{"compound": "Ga2AlSb3", "space_group": "P1, triclinic", "system": "Zn_Ga (site 2 of 4), 1 in 8", "method": "GGA-PBE", "lattice parameter along the a axis [Å]": 4.380, "unit-cell parameter b [Å]": 7.602, "c-axis length [Å]": 11.65, "average of the 4 shortest interatomic distances from the doping site [Å]": 2.653, "relative change in volume per atom [%]": -0.559}